{"compound": "bare Cu(100)", "system": "ordered monolayer of the phosphonic acid C6H7O3P (R-PO(OH)2 → RPO3* + H2, R = phenyl), 5.26 molecules per nm², 2 per cell", "method": "rev-vdW-DF2", "average number of molecule–surface bonds [per molecule]": 4, "mean O_ads–Cu_surf bond length [Å]": 1.96}